WNiSrBaO6 (F-43m, #216); mBJ; net magnetic moment μ: 0.20 μ_B/atom
MoZrN2 (P-3m1, #164); WC; DOS within ~0.2 eV of E_F: 0.309 states/eV per atom
Ni2CoSr2F10 (C2/m, #12); r2SCAN meta-GGA; largest atomic spin magnetic moment: 2.750 Bohr magnetons
Cu3SSe2 (P3m1, #156); DFT (PBE); enthalpy of formation: -0.16 eV/atom
TiZrO4 (P21212, #18), -0.5% biaxial strain parallel to (010); PET-OMat-S (machine-learned potential); V/N: 11.6 Å^3/atom
Al2Ba (Fd-3m, #227); DFT-LDA; calculated bandgap energy: 0.00 eV
YLaO3 (P3m1, #156), -1.2% biaxial strain parallel to (0001); DFT (PBE); ε(0): 23.1; vs lab value: YLaO3 (Pnma): static permittivity 29 (film, La2O3 and Y2O3 combined 1:1)
Sn2ZnMgO6 (R3, #146); DFT (PBE); lattice parameter a: 5.338 angstrom; cell length c: 14.29 angstrom; density ρ: 5.979 g/cm3; mean nearest-neighbor separation: 2.056 angstrom